Computed values

With PBEsol with a finer k-mesh on r2SCAN+rVV10 geometries, we obtain for a shorted capacitor of wurtzite AlN (0001) between Ni(111) electrodes (8 cation planes thick, fcc Ni strained to fit the film, abrupt single-domain model) (remark: the same calculation in HSE06 missed its lab check) an electron Schottky barrier height with polarization pointing away from the interface of 2.44 eV, an electron barrier height for polarization directed toward the interface of 2.68 eV, a hole barrier height for polarization directed away from the interface of 1.78 eV and a hole Schottky barrier height with polarization pointing toward the interface of 1.54 eV.
With r2SCAN, we obtain for a Ga atom (bonded to 5 O; 2.58 Å from the defect) at interstitial H (charge -1; as a hydroxyl; nearest metals Ga at 2.2 Å, Ga at 2.3 Å, Ga at 2.6 Å, Zn at 2.7 Å and Ga at 2.8 Å) in amorphous InGaZnO4 generated with a cooling rate of 270 K/ps (remark: such values missed their lab check; a learned potential made the glass; metals trap two of the electrons, and in HSE06 such forms are almost never as stable as charge +1; includes a lasting rearrangement of the glass) a ⁷¹Ga quadrupolar coupling constant C_Q of -21.5 MHz and an EFG asymmetry parameter η of 0.76.
Calculations on SiF2N(CH3)2* -> SiFN(CH3)2* + F* on δ-Ni2Si(100) with Ni termination, in the b < a < c setting with harmonic transition-state theory on optB88-vdW//rev-vdW-DF2 (remark: the same calculation in rev-vdW-DF2 missed its lab check on barriers) yield a log₁₀ of the forward rate constant kf (s⁻¹) at 200 °C of 1.5, a log₁₀ of the forward rate constant kf (s⁻¹) at 300 °C of 3.4, a log₁₀ of the forward rate constant kf (s⁻¹) at 400 °C of 4.8 and a common logarithm of the rate constant of the back reaction in s⁻¹ per site, at 300 °C and unit coverages of 9.6.
Calculations on a pair made of a F atom occupying an O lattice site and an interstitial H atom in m-ZrO2 (charge 0, on the O site with 3 Zr at 2.05 to 2.16 Å) with r2SCAN yield a Bader charge on a single O atom at 3.4 Å from the defect centre of -1.29 e, an average net Bader charge of 2 oxygen atoms at a distance of 4.5 Å from the defect centre of -1.35 e, a Bader charge on a single Zr atom at 4.7 Å from the defect centre of 2.66 e and a Bader charge on a single Zr atom at 5.3 Å from the defect centre of 2.66 e.
Calculations on a Nb atom occupying an Al lattice site in alpha-Al2O3 (charge +2, no free-carrier scattering, averaged over directions) with PBEsol (partly with r2SCAN force constants) + T-matrix and Boltzmann transport (remark: the same calculation in r2SCAN missed its lab check on dopants that give free carriers; the defect's scattering is probably a little low; may not be converged in the phonon mesh) yield a κL at 300 K with 1 × 10¹⁷ defects/cm³ of 36.4 W/(m·K), a κL at 300 K with 1 × 10¹⁸ defects/cm³ of 36.2 W/(m·K), a lattice thermal conductivity κl (300 K, 1e19 defects/cm³) of 34.5 W/(m·K), a kph (300 K, defect conc. 1e20 cm⁻³) of 26.2 W/(m·K) and a κL at 300 K with 1 × 10²¹ defects/cm³ of 12.9 W/(m·K).
With r2SCAN+rVV10, we obtain for an N atom (bonded to 2 C and Zr) of intact adsorbed ZrCp(NMe2)3 on adsorbate-free Si(100) with buckled Si-Si dimers in a p(2×2) arrangement (coverage 0.85 per nm²) (remark: partly dissociated, with a bond stretched by over 18%) a N–C bond length of 1.46 Å, a N–Zr bond length of 2.10 Å and a vertical distance above the highest heavy atom of the adsorbate-free surface of 3.2 Å.
With RPBE//rev-vdW-DF2, we obtain for the dissociation of adsorbed PH2 into adsorbed PH and H on the Ni/Si-terminated NiSi(111) surface (remark: not checked against measurements) a reaction energy E_rxn, non-interacting separate adsorbates of -0.45 eV.
Calculations on an O atom (neighbours Ga at 1.82 Å (which has 4 O), Ga at 1.88 Å (4 O), Ga at 1.98 Å (5 O); 2.35 Å from the defect) at interstitial H (charge 0; as unbonded H; nearest metals Ga at 2.4 Å, Ga at 2.7 Å, Ga at 2.8 Å, Ga at 2.9 Å and Ga at 3.0 Å) in amorphous Ga2O3 (a-Ga2O3) with HSE06 on r2SCAN geometries (remark: a learned potential made the glass; this form is never the stable one in HSE06) yield a ¹⁷O a_iso of -39.0 MHz, a smallest-magnitude principal component of the oxygen-17 hyperfine interaction of -29.9 MHz, a principal value of A(¹⁷O) with the second-largest magnitude of -30.6 MHz and a ¹⁷O hyperfine tensor eigenvalue of greatest magnitude of -56.6 MHz.
With r2SCAN + Boltzmann transport with a constant mean free path, we obtain for the Zr-Rh compound Zr3Rh5 [Cmcm, #63] (r2SCAN structure, axes b < c < a) (remark: this method missed its lab check; a component's sign depends on the scattering that is assumed; the bands' parts of the mean Hall coefficient nearly cancel, so unequal scattering could change even its sign) an ordinary Hall effect (OHE) coefficient in a weak a-axis magnetic field at 295 K (negative for electrons) of -0.058 ×10⁻¹⁰ m³/C, an ordinary RH at 295 K (H ∥ b, low-field limit, negative if electron-like) of 0.318 ×10⁻¹⁰ m³/C, a weak-field ordinary Hall constant at 295 K for a c-axis field (positive if hole-like) of 0.689 ×10⁻¹⁰ m³/C and a direction-averaged ordinary low-field Hall coefficient RH at 295 K (negative for electrons) of 0.316 ×10⁻¹⁰ m³/C.
Calculations on the gas-phase reaction GaH2(NiPr2) → GaH3 + iPrN=CMe2 with transition-state theory on r2SCAN-D4//PBE0-D3(BJ) (remark: not checked against measurements; the saddle lies below the separated products) yield a log10 of the first-order rate coefficient at the high-pressure limit, in s⁻¹, at 200 °C of 0.1, a log10 of the first-order rate coefficient at the high-pressure limit, in s⁻¹, at 300 °C of 2.5 and a log10 of the first-order rate coefficient at the high-pressure limit, in s⁻¹, at 400 °C of 4.1.
With optB88-vdW//rev-vdW-DF2, we obtain for Ti(NH)Br(ads) → TiBr(ads) + NH(ads) on mixed-terminated (N/Ti) TiN(100) (remark: this method puts whole depositions too far uphill) a reaction energy E_rxn, non-interacting separate adsorbates of 2.38 eV.
With ωB97M-V//ωB97X-D3(BJ), we obtain for the polar dissociation of an isolated IrI(CO) molecule to Ir(CO)⁺ and I⁻ by electron impact (remark: not checked against measurements; a ground state's spin is unsure) an Eth (thermochemical, 0 K) of 7.82 eV.
With r2SCAN on r2SCAN+rVV10 geometries, we obtain for one NH3 molecule in sp²-hybridized amorphous BN (remark: not checked against measurements; the glass is a bond-switching model; for the intact gas, which may also react with the glass; in some cells a lower path may be missing, or the barrier is only a lower bound for its path, or one of the path's saddles is unconfirmed, so the barrier may be too low, or counted from a lower form of the glass) a median diffusion barrier over 5 cells (highest point on the lowest-barrier path through the glass, relative to the lowest-energy site) of 4.44 eV.
With ωB97M(2)//PBE0-D3(BJ), we obtain for gaseous CoCp2 (remark: a ground state's spin is unsure) an energy of the quartet relative to the doublet of 133.2 kJ/mol.
With RPBE on r2SCAN geometries, we obtain for a Ti atom occupying a Si lattice site in tungsten silicide WSi2 [I4/mmm, #139] (remark: not checked against measurements; may not be converged with the cell's size) a solution energy of Ti relative to bulk Ti and bulk Si of 0.91 eV.
With r2SCAN+rVV10//rev-vdW-DF2, we obtain for the bond scission of adsorbed CCF2 that gives CCF* and F* on iridium (111) (remark: the same calculation in rev-vdW-DF2 missed its lab check) a reaction barrier measured from the adsorbed reactant of 0.89 eV.
Calculations on the gas-phase dissociation [AlF3]2 → AlF3 + AlF3 with PBE0-D3(BJ)//ωB97X-D3(BJ) (remark: not checked against measurements) yield a BDE at 0 K of 2.06 eV.
Calculations on a Ga atom (neighbours O at 1.87 and 1.87 Å; H at 1.68 Å; nearest metal Ga at 2.93 Å; 1.6 Å from the defect) with the most spin in its sphere at an O vacancy holding one H (charge 0; as H on metal; the missing O was bonded to 3 Ga; nearest metals Ga at 1.6 Å, Ga at 1.8 Å, Ga at 2.3 Å, Ga at 3.4 Å and Ga at 3.5 Å) in amorphous Ga-Zn oxide (Ga:Zn = 5:1) with LAK on r2SCAN geometries (remark: a learned potential made the glass; this form is never the stable one in HSE06) yield a s-projected atomic spin population (PAW sphere) of 0.205 electrons, a np↑ − np↓ within the atomic PAW sphere of 0.134 electrons and a nd↑ − nd↓ in the atom's PAW sphere of -0.002 electrons.
Calculations on the reaction Si-Si + HF → Si-F + H-Si of one molecule with one Si-Si bond in silicon (amorphous, hydrogenated, 10 at.% H, cell formula H12Si108) (at one 2.36 Å bond picked as typical, with the attacked Si bonded to 4 Si, and the leaving Si to 4 Si at angles of 88°, 102° and 111° to the bond, in the product) with r2SCAN+rVV10 (remark: a learned potential made the glass; other bonds change too) yield an attacked silicon to leaving silicon distance of 3.25 Å, a distance between the attacked Si and the F of the molecule of 1.78 Å, a F(molecule)–H(transferred) distance of 2.55 Å and an interatomic distance between the departing Si and the migrating H of 1.54 Å.
With HSE06, we obtain for a pair made of a Mg atom occupying a Zn lattice site and a vacancy on the Zn sublattice in wurtzite ZnO (charge -1, spin 1/2, about Cs symmetry, nucleus: Zn with 4 O at 1.92 to 2.01 Å, 2.01 Å from the atom with the most spin) (remark: the isotropic part lacks core polarization) a principal component of A(⁶⁷Zn) with the smallest absolute value of -13.1 MHz, an intermediate-magnitude principal value of the ⁶⁷Zn hyperfine tensor of -19.1 MHz and a principal component of A(⁶⁷Zn) with the largest absolute value of -20.2 MHz.
Calculations on the bond scission of adsorbed CF4 that gives CF3* and F* on rhodium (111) with optB88-vdW//rev-vdW-DF2 (remark: not checked against measurements) yield a reaction energy E_rxn, non-interacting separate adsorbates of -0.21 eV.
With LAK on r2SCAN geometries, we obtain for a Ga atom (bonded to 4 O; 3.53 Å from the defect) at an O vacancy holding one H (charge +1; as H on metal; the missing O was bonded to 1 In, 1 Ga and 2 Zn; nearest metals In at 2.0 Å, Zn at 2.3 Å, Zn at 2.4 Å, Ga at 2.7 Å and Zn at 3.5 Å) in amorphous In-Ga-Zn oxide (In:Ga:Zn = 1:1:2) (remark: such values missed their lab check; a learned potential made the glass; includes a lasting rearrangement of the glass) a ⁷¹Ga quadrupolar coupling constant C_Q of 26.2 MHz.
Calculations on a freestanding 1.17-nm-thick (001)-oriented thin film of molybdenum silicide MoSi2 [I4/mmm, #139] (9 atomic layers, both faces Si-terminated and cut 1.29 Å above the next Mo layer, with 9.7 F atoms/nm² adsorbed in an ordered layer on the top face) with RPBE on rescaled r2SCAN geometries (remark: this method missed its lab check on elements' work functions) yield a (Φ_top + Φ_bottom)/2 of 5.39 eV.
With ωB97X-D3(BJ), we obtain for gaseous GaCl2(NH2) (name: amidodichlorogallium) a central atom–ligand distance d(Ga–Cl) of 2.121 Å, a Ga–N distance of 1.792 Å, a Cl-Ga-Cl bond angle of 119 deg and a Cl–Ga–N interatomic angle of 121 deg.